Calculated properties

ferroelectric o-phase (Pca21) Hf$_{0.5}$Zr$_{0.5}$O$_{2}$ (001) layer between two grounded O-terminated RuO$_{2}$ (100) contacts, 8 cation planes thick, ordered alloy, rutile RuO2 strained to fit the film, abrupt single-domain model, polarization counted from cubic fluorite, with 1/2 H added for each outermost cation at its top interface by RPBE on r2SCAN+rVV10 geometries (remark: not checked against measurements; an electrode reconstructed; sensitive to spin; such voltages were far off in lab checks, mostly with the wrong sign) → built-in bias V$_{bi}$ (TE minus BE electron barrier, D = 0) -0.17 V
ferroelectric o-phase (Pca21) Hf$_{0.5}$Zr$_{0.5}$O$_{2}$ (001) layer between two grounded Mo (110) contacts, 8 cation planes thick, ordered alloy, bcc Mo strained to fit the film, abrupt single-domain model, polarization counted from cubic fluorite, with 1/2 N added for each outermost cation at its top interface by LDA on r2SCAN+rVV10 geometries (remark: not checked against measurements; such voltages were far off in lab checks, mostly with the wrong sign) → built-in bias V$_{bi}$ (TE minus BE electron barrier, D = 0) 0.00 V